First-principles data

uranium dibismuthide (UBi$_2$) (space group No. 129), (100) surface, film 11.0 angstroms in thickness by EV93 (remark: not the ground state) => net magnetic moment 0.7 μB per atom